Sc$_3$Pt$_3$Sn$_2$ (P6$_3$/mcm, hexagonal) was studied in r²SCAN, where its D$_{calc}$ equals 9.90 g/cm^3, its E$_{coh}$ equals 5.38 eV/atom and its Fermi-level density of states equals 0.36 per eV per atom.
YBO$_3$ (Pnma, orthorhombic) was studied in r²SCAN, where its D$_{calc}$ equals 4.09 g/cm^3, its energy relative to the most stable decomposition products equals 44 meV atom⁻¹ and its E$_{coh}$ equals 7.10 eV/atom.
Within r²SCAN, MnAlSi (P4/nmm) is found to have a D$_{calc}$ of 4.37 g/cm^3, an energy relative to the most stable decomposition products of 40 meV atom⁻¹, an E$_{coh}$ of 4.11 eV/atom and a Fermi-level density of states of 0.30 per eV per atom.
Within r²SCAN+rVV10, PbBiO2Br (P4/nmm) is found to have a D$_{calc}$ of 8.53 g/cm^3, an E$_{coh}$ of 3.86 eV/atom and a Fermi-level density of states of 0.102 per eV per atom.
Cs$_2$Se$_2$ (Immm, orthorhombic) was studied in r²SCAN+rVV10, where its D$_{calc}$ equals 3.74 g/cm^3, its energy relative to the most stable decomposition products equals 43 meV atom⁻¹ and its E$_{coh}$ equals 2.88 eV/atom.
Ba3SnN (P63/mmc) was studied in r²SCAN+rVV10, where its D$_{calc}$ equals 5.37 g/cm^3, its E$_{coh}$ equals 3.77 eV/atom and its Fermi-level density of states equals 0.65 per eV per atom.
Within vdW-DF-cx, NaRhSnBr$_6$ (R3, rhombohedral) is found to have a D$_{calc}$ of 4.79 g/cm^3.
MoFeP (Pnma, orthorhombic) (spin polarisation off) was studied in r²SCAN, where its D$_{calc}$ equals 8.50 g/cm^3, its E$_{coh}$ equals 5.01 eV/atom and its Fermi-level density of states equals 0.76 per eV per atom.
Within r²SCAN, MgMn$_4$CoNi$_4$ (Amm2, orthorhombic) is found to have a D$_{calc}$ of 7.19 g/cm^3, an energy relative to the most stable decomposition products of 7 meV atom⁻¹, an E$_{coh}$ of 4.05 eV/atom and a Fermi-level density of states of 0.17 per eV per atom.
SrYRu$_3$Si$_3$ (P4/nmm, tetragonal) was studied in r²SCAN, where its D$_{calc}$ equals 6.23 g/cm^3, its E$_{coh}$ equals 5.64 eV/atom and its Fermi-level density of states equals 0.46 per eV per atom.
Cs2Cu3ZrF12 (R-3m) was studied in r²SCAN, where its D$_{calc}$ equals 4.26 g/cm^3, its energy relative to the most stable decomposition products equals 1 meV atom⁻¹ and its E$_{coh}$ equals 4.39 eV/atom.
NiPtTe$_2$ (R$\bar{3}$m, rhombohedral) was studied in r²SCAN, where its D$_{calc}$ equals 9.60 g/cm^3, its E$_{coh}$ equals 3.97 eV/atom and its Fermi-level density of states equals 0.46 per eV per atom.
Within PBE, Rb3TlSi2F12 (P-4m2) is found to have a D$_{calc}$ of 3.82 g/cm^3, an energy relative to the most stable decomposition products of 0 meV atom⁻¹ and an E$_{coh}$ of 4.54 eV/atom.
HfTi2Ni9 (R-3m) was studied in r²SCAN, where its D$_{calc}$ equals 9.41 g/cm^3, its energy relative to the most stable decomposition products equals 18 meV atom⁻¹, its E$_{coh}$ equals 5.26 eV/atom and its Fermi-level density of states equals 0.22 per eV per atom.
ScCrV2O6 (R3) was studied in r²SCAN+U, where its D$_{calc}$ equals 4.71 g/cm^3.
YNiPtSi$_2$ (P4/nmm, tetragonal) was studied in r²SCAN, where its D$_{calc}$ equals 8.23 g/cm^3, its E$_{coh}$ equals 5.76 eV/atom and its Fermi-level density of states equals 0.485 per eV per atom.
Na$_2$GeB$_6$Bi (P$\bar{3}$m1, trigonal) was studied in r²SCAN+rVV10, where its D$_{calc}$ equals 4.29 g/cm^3, its energy relative to the most stable decomposition products equals 154 meV atom⁻¹, its E$_{coh}$ equals 4.68 eV/atom and its Fermi-level density of states equals 0.20 per eV per atom.
Within r²SCAN, YPtSb (F$\bar{4}$3m, cubic) is found to have a D$_{calc}$ of 9.44 g/cm^3, an energy relative to the most stable decomposition products of -173 meV atom⁻¹ and an E$_{coh}$ of 5.47 eV/atom.
Within r²SCAN, Y$_3$Mn$_3$Ga$_2$Ge (P$\bar{6}$2m, hexagonal) is found to have a D$_{calc}$ of 5.81 g/cm^3, an energy relative to the most stable decomposition products of 48 meV atom⁻¹, an E$_{coh}$ of 4.06 eV/atom and a Fermi-level density of states of 0.42 per eV per atom.
V$_4$Rh$_7$Ga$_4$ (P$\bar{4}$3m, cubic) was studied in r²SCAN, where its D$_{calc}$ equals 9.35 g/cm^3, its energy relative to the most stable decomposition products equals 89 meV atom⁻¹, its E$_{coh}$ equals 5.06 eV/atom and its Fermi-level density of states equals 1.00 per eV per atom.
Within r²SCAN+rVV10, LiSrAlF$_6$ (P$\bar{3}$1c, trigonal) is found to have a D$_{calc}$ of 3.48 g/cm^3, an energy relative to the most stable decomposition products of 7 meV atom⁻¹ and an E$_{coh}$ of 5.30 eV/atom. In the lab, it shows a density of 3.45 g/cm³ (trigonal, 300 K).
Within r²SCAN+U, Na$_2$NiTiO$_4$ (P2/m, monoclinic) is found to have a D$_{calc}$ of 4.30 g/cm^3 and an energy relative to the most stable decomposition products of 12 meV atom⁻¹. Measurements on Na2NiTiO4 (NaFeO2 type, R-3m) find a density of 4.29 g/cm³ (X-ray density).
CsAlO$_2$ (Fd$\bar{3}$m, cubic) was studied in r²SCAN, where its D$_{calc}$ equals 4.75 g/cm^3, its energy relative to the most stable decomposition products equals -175 meV atom⁻¹ and its E$_{coh}$ equals 5.26 eV/atom.
Li$_2$PtI$_6$ (R$\bar{3}$, rhombohedral) was studied in r²SCAN+rVV10, where its D$_{calc}$ equals 5.65 g/cm^3, its energy relative to the most stable decomposition products equals -24 meV atom⁻¹ and its E$_{coh}$ equals 2.73 eV/atom.
Within r²SCAN, CuAlSnS4 (Cmcm) is found to have a D$_{calc}$ of 3.96 g/cm^3, an energy relative to the most stable decomposition products of 119 meV atom⁻¹ and an E$_{coh}$ of 3.87 eV/atom. In experiments on CuAlSnS4 (spinel, Fd-3m), the density is 4.171 g/cm³ (X-ray density).
HfZr$_2$I$_6$ (C2/m, monoclinic) was studied in r²SCAN+rVV10, where its D$_{calc}$ equals 6.49 g/cm^3, its energy relative to the most stable decomposition products equals 14 meV atom⁻¹ and its E$_{coh}$ equals 4.02 eV/atom.
BaScCo$_4$P$_4$ (P4/mmm, tetragonal) was studied in r²SCAN, where its D$_{calc}$ equals 5.91 g/cm^3, its energy relative to the most stable decomposition products equals 17 meV atom⁻¹, its E$_{coh}$ equals 4.76 eV/atom and its Fermi-level density of states equals 0.45 per eV per atom.
ThPtP (I4$_1$md, tetragonal) was studied in r²SCAN, where its D$_{calc}$ equals 12.35 g/cm^3, its E$_{coh}$ equals 6.48 eV/atom and its Fermi-level density of states equals 0.703 per eV per atom.
AgAu$_3$O$_4$ (C2/m, monoclinic) was studied in vdW-DF3-opt2, where its D$_{calc}$ equals 10.24 g/cm^3 and its energy relative to the most stable decomposition products equals 60 meV atom⁻¹.
Ti2AlB2 (Cmmm) was studied in r²SCAN, where its D$_{calc}$ equals 4.23 g/cm^3, its energy relative to the most stable decomposition products equals 24 meV atom⁻¹, its E$_{coh}$ equals 5.89 eV/atom and its Fermi-level density of states equals 0.33 per eV per atom.
CaPdH$_2$ (P4/mmm, tetragonal) was studied in r²SCANh, where its D$_{calc}$ equals 5.13 g/cm^3 and its energy relative to the most stable decomposition products equals 16 meV atom⁻¹.
Within r²SCAN+D4, PNH2F2 (P21/c) is found to have a D$_{calc}$ of 2.03 g/cm^3 and an energy relative to the most stable decomposition products of 126 meV atom⁻¹.